1. BH2Cl/Mo(321): RPBE//rev-vdW-DF2 (remark: the same calculation in rev-vdW-DF2 missed its lab check; some starts fell apart, so it may be short-lived) adsorption energy E_ads (negative = bound) -2.00 eV, formation energy w.r.t. BH3(g) + HCl(g) + H2(g) -2.88 eV
2. SiCl4 on W(110) precovered with 0.5 ML O in threefold hollow sites, (2×1) cell, 0.88 intact molecules per nm²: RPA@PBEsol//r²SCAN+rVV10 (remark: not checked against measurements; at best metastable, as a reacted form is lower in r2SCAN+rVV10) adsorption energy (negative if bound) -0.40 eV
3. SiH3 adsorbed on Si(100)-(2×1), with one H on each dimer atom, coverage 0.85 per nm², intact: RPBE-D3//r²SCAN+rVV10 (remark: not checked against measurements; a bond of the surface opens) adsorption energy (negative if bound) -0.76 eV
4. SiMe3Cl adsorbed on amorphous HfO2 with 6.7 OH per nm², 0.84 intact molecules per nm²: HSE06-D3//r²SCAN+rVV10 (remark: not checked against measurements; one small patch, and a learned potential made the glass) adsorption energy (negative if bound) -1.03 eV
5. N2/Ir(111): rev-vdW-DF2 (remark: this method missed its lab check) adsorption energy E_ads (negative = bound) -0.62 eV, E_f (vs. NH3(g), H2(g)) 1.06 eV
6. SiMe3F adsorbed on α-cristobalite SiO2(101) with 2.4 OSiMe3 and 2.4 OH per nm², 0.61 intact molecules per nm²: HSE06-D3//r²SCAN+rVV10 (remark: not checked against measurements; distant slab atoms move, so it may depend on the cell's size; one of several forms of this termination) adsorption energy (negative if bound) -0.48 eV
7. H2S* on β-Ga2O3(010) fluorinated with 2.9 on-top and 8.7 bridging F per nm², 0.73 intact molecules per nm²: ωB97M-V//r²SCAN+rVV10 (remark: not checked against measurements; the surface is metastable, as it has a lower form) adsorption energy (negative if bound) -1.12 eV
8. SiMe3(OMe) adsorbed on bare Ru(0001), 0.99 intact molecules per nm²: RPA@PBEsol//r²SCAN+rVV10 (remark: not checked against measurements) adsorption energy (negative if bound) -0.55 eV
9. SiH3I/Cu(111): r²SCAN+rVV10//rev-vdW-DF2 (remark: the same calculation in rev-vdW-DF2 missed its lab check) adsorption energy E_ads (negative = bound) -1.11 eV, formation energy w.r.t. SiH4(g) + HI(g) + H2(g) -1.80 eV
10. HNO3/hydroxylated α-Al2O3(0001), bridging OH density 15.3 nm⁻², 0.73 intact molecules per nm²: rev-vdW-DF2//r²SCAN+rVV10 (remark: not checked against measurements) adsorption energy (negative if bound) -0.97 eV
11. atomic F adsorbed on Si-terminated C54-TiSi2(111): r²SCAN+rVV10//rev-vdW-DF2 (remark: the same calculation in rev-vdW-DF2 missed its lab check) adsorption energy E_ads (negative = bound) -4.85 eV, E_f (vs. HF(g), H2(g)) -1.17 eV
12. H2 on fluorinated m-ZrO2(-111), surface F density 18.0 × 10¹⁴ cm⁻², 0.75 intact molecules per nm²: r²SCAN+rVV10 (remark: not checked against measurements; the surface is metastable, as it has a lower form) adsorption energy (negative if bound) -0.10 eV
13. AlMe2(OiPr) adsorbed on a free monolayer of MoS2, 0.72 intact molecules per nm²: ωB97M-V//r²SCAN+rVV10 (remark: not checked against measurements; counts from the monomer, though the vapour can be largely dimers) adsorption energy (negative if bound) -0.78 eV
14. CoCp2 adsorbed on TiN(111), with a full layer of O in the places of the next N, and H on one O in three, coverage 1.08 per nm², intact: r²SCAN+rVV10 in VASP (remark: not checked against measurements; an idealized termination) adsorption energy (negative if bound) -0.94 eV
15. cyclo[CH2CH2CH2CH2CH2] adsorbed on N-terminated ε-TaN(10-11): optB88-vdW//rev-vdW-DF2 (remark: the same calculation in rev-vdW-DF2 missed its lab check) adsorption energy E_ads (negative = bound) -0.86 eV, E_f (vs. CH4(g), H2(g)) 2.62 eV
16. H2 adsorbed on Rh(111) precovered with 3.0 PF3 per nm², 1.01 nm² cell: RPBE//rev-vdW-DF2 (remark: the same calculation in rev-vdW-DF2 missed its lab check on clean surfaces; it may split as it lands) adsorption energy E_ads (negative = bound) -0.21 eV, change in E_ads with respect to the pristine surface (positive = less strongly bound) 0.01 eV
17. H2 adsorbed on RhSi(011) (MnP type, b < a < c setting) with Si termination: r²SCAN+rVV10//rev-vdW-DF2 (remark: the same calculation in rev-vdW-DF2 missed its lab check) adsorption energy E_ads (negative = bound) -0.05 eV
18. Zr(NEtMe)4 adsorbed on bare bixbyite Y2O3(111), 0.52 intact molecules per nm²: rev-vdW-DF2//r²SCAN+rVV10 (remark: not checked against measurements) adsorption energy (negative if bound) -2.83 eV
19. O2* on Al/Rh-terminated RhAl(110): rev-vdW-DF2 (remark: this method missed its lab check; some starts fell apart, so it may be short-lived) adsorption energy E_ads (negative = bound) -1.52 eV, E_f (vs. H2O(g), H2(g)) 3.33 eV
20. CO adsorbed on Si-terminated CoSi2(111) precovered with 3.6 CO per nm², simulation cell of 1.12 nm² in the surface plane: RPBE//rev-vdW-DF2 (remark: the same calculation in rev-vdW-DF2 missed its lab check on clean surfaces) adsorption energy E_ads (negative = bound) -0.54 eV, change in E_ads with respect to the pristine surface (positive = less strongly bound) 0.63 eV
21. AlCl3 adsorbed on 4H-SiC(0001), with one OH on each top Si atom, coverage 1.02 per nm², intact: r²SCAN+rVV10 (remark: not checked against measurements; an idealized termination; counts from the monomer, though the vapour can be largely dimers) adsorption energy (negative if bound) -1.77 eV
22. O3/MgO(100), clean surface, 0.71 intact molecules per nm²: r²SCAN+rVV10 (remark: the gap nearly closes, so it's sensitive to the cell and method) adsorption energy (negative if bound) -0.92 eV
23. SiI2* on Si/Ti-terminated Ti5Si3(0001): r²SCAN+rVV10//rev-vdW-DF2 (remark: the same calculation in rev-vdW-DF2 missed its lab check; run without spin, with rev-vdW-DF2's change with spin added; the program warned about an electronic state; some starts fell apart, so it may be short-lived) adsorption energy E_ads (negative = bound) -4.24 eV, formation energy w.r.t. HI(g) + SiH4(g) + H2(g) -4.06 eV
24. BuOH adsorbed on β-Si3N4(0001) with 6.0 F and 6.0 NH per nm², 0.67 intact molecules per nm²: ωB97M-V//r²SCAN+rVV10 (remark: not checked against measurements) adsorption energy (negative if bound) -0.67 eV
25. Ti(OMe)4 adsorbed on bare Ge(100), with buckled dimers (p(2×2)), 0.78 intact molecules per nm²: RPBE-D3//r²SCAN+rVV10 (remark: the same calculation in r2SCAN+rVV10 missed its lab check; counts from the monomer, though the vapour can be largely dimers) adsorption energy (negative if bound) -0.86 eV
26. TiCl3 adsorbed at the Al-terminated γ-TiAl(110) surface: rev-vdW-DF2 (remark: this method missed its lab check) adsorption energy E_ads (negative = bound) -2.77 eV, formation energy (reference species: Ti(s), HCl(g), H2(g)) -5.44 eV
27. SF6 on clean anatase TiO2(101), 0.86 intact molecules per nm²: HSE06-D3//r²SCAN+rVV10 (remark: not checked against measurements) adsorption energy (negative if bound) -0.33 eV
28. Al(EtCp) adsorbed on Al/Co-terminated CoAl(110): r²SCAN+rVV10//rev-vdW-DF2 (remark: the same calculation in rev-vdW-DF2 missed its lab check; the slab's lower magnetic state isn't used) adsorption energy E_ads (negative = bound) -3.70 eV, formation energy (reference species: Al(s), CH4(g), H2(g)) 5.34 eV